DFT results

DFT (r2SCAN) run on CoSi [P213], H trapped at a vacancy of Co, H next to 2 Co and 1 Si (remark: not checked against measurements) finished: vacancy trapping energy of interstitial hydrogen neglecting zero-point energy (positive when trapping is favorable) = 0.23 eV, interstitial H–vacancy binding energy including zero-point energy (positive = attractive) = 0.26 eV